Calculated properties

| crystal | space group | theory | CIELAB lightness | CIE a* | CIE b* | C* (CIELAB color) |
|---|---|---|---|---|---|---|
| As2Bi2Sr | R-3m, No. 166 | r2SCAN+rVV10 | 74 | -5 | -1 | 5 |
| Al3Au2Ba3 | Cmcm, No. 63 | r2SCAN | 71 | 3 | -5 | 6 |
| Al2Cu4LaMg | R-3m, No. 166 | r2SCAN | 77 | 0.00 | 3 | 3 |
| Ba3Fe2O7 | I4/mmm | r2SCAN+U | 50 | 3 | -12 | 13 |
| AlCa2Zn16 | R3m, No. 160 | r2SCAN | 87 | -2 | -2 | 3 |
| AgAu4Zn | C2/m, No. 12 | r2SCAN | 91 | -2 | 31 | 31 |
| In3PtSr | I4mm, No. 107 | r2SCAN | 81 | 6 | 12 | 13 |
| AuLa4 | I4/mmm, No. 139 | r2SCAN | 83 | 0.00 | -3 | 3 |
| NiPZr2 | P21/m, No. 11 | r2SCAN | 71 | 4 | -2 | 5 |
| Cu3PtTi2 | Fddd, No. 70 | r2SCAN | 77 | 0.00 | 3 | 4 |
| In3IrMg3Rh2 | P-62m, No. 189 | r2SCAN | 76 | -4 | 7 | 8 |
| Sc2MgRh3 | P-3m1 | r2SCAN | 77 | 2 | 15 | 15 |
| In6MgSn5 | Cmmm, No. 65 | r2SCAN | 95 | 0.00 | 0.00 | 0.00 |
| LuPPt | P-6m2, No. 187 | r2SCAN | 72 | 1 | 6 | 6 |
| NaBa2O | Cmme | r2SCAN+rVV10 | 74 | 6 | 18 | 19 |
| N3SY4 | R-3m, No. 166 | r2SCAN | 36 | 6 | -23 | 24 |
| Ir3Mg5 | Cmmm, No. 65 | r2SCAN | 84 | 0.00 | 5 | 5 |
| C3Ta4 | R3m, No. 160 | r2SCAN | 78 | 3 | 6 | 7 |
| Ga8PdSc2 | P4/mmm, No. 123 | r2SCAN | 84 | -1 | 0.00 | 1 |
| MoV5 | P-3m1, No. 164 | r2SCAN | 79 | 0.00 | 1 | 1 |
| InMg2SrZn | I4mm, No. 107 | r2SCAN | 85 | -3 | 13 | 13 |
| IrPdIn2 | Fm-3m | r2SCAN | 74 | 1 | 14 | 14 |
| Pt2Rh8Sn | C2/m, No. 12 | r2SCAN | 90 | 0.00 | 4 | 4 |
| AlHfInSc | P4mm, No. 99 | r2SCAN | 74 | 1 | -1 | 2 |
| BiLa2Mg | P4/mmm, No. 123 | r2SCAN+rVV10 | 79 | -4 | 6 | 7 |
| Au4InZn | Imma, No. 74 | r2SCAN | 90 | 4 | 8 | 9 |
| Ca2LaS4Y | P2/m, No. 10 | r2SCAN | 40 | 10 | 12 | 16 |
| La2OY2 | P4/mmm, No. 123 | r2SCAN+rVV10 | 83 | -2 | 4 | 4 |
| Al2Au3CuZr2 | P3m1, No. 156 | r2SCAN | 76 | 0.00 | 0.00 | 0.00 |
| HfIrMnZr | F-43m, No. 216 | r2SCAN | 78 | -3 | -2 | 3 |
| Pt2TaZn2 | Cmmm, No. 65 | r2SCAN | 77 | 4 | 6 | 7 |
| CuTa2 | I4/mcm, No. 140 | r2SCAN | 81 | 2 | 6 | 7 |